LiCu2TaSe3S (Cm) by SevenNet-0 (machine-learned potential) → volume 25 Å³/atom
HfTi2Fe3Ir3Ga3 (Imm2) by HSE06 hybrid DFT → volume 14 Å³/atom